Calculated properties

DFT (r2SCAN) predicts that the (010) surface of Mg3Sn2O7 (space group Cmc21) has a surface energy of 1.50 J/m².

DFT (PBEsol) gives a (11-22)-oriented Ti3V2Ge3 surface (space group P6_3/mcm, hexagonal) a surface energy of 2.24 J/m².

DFT (r2SCAN) predicts that the (01-13) surface of Hf3Rh2C2 (space group P-3m1) has a surface energy of 1.60 J/m².

DFT (r2SCAN) gives a (10-10)-oriented Mg3Ga2Se6 surface (space group R3, rhombohedral) a surface energy of 0.46 J/m².

DFT (r2SCAN) gives a (101)-oriented Mn4FeCo3 surface (space group Immm, orthorhombic) a surface energy of 2.32 J/m².

DFT (r2SCAN) predicts that a (151)-oriented YCoSi2 surface (space group Cmcm, orthorhombic) (without spin polarization) has a surface energy of 1.70 J/m².

DFT (r2SCAN) predicts that a (10-10)-oriented KBaHg6 surface (space group P-6m2, hexagonal) has a surface energy of 0.33 J/m².

DFT (r2SCAN) predicts that a (111)-oriented Ti2GaGe3 surface (space group C222, orthorhombic) has a surface energy of 1.30 J/m².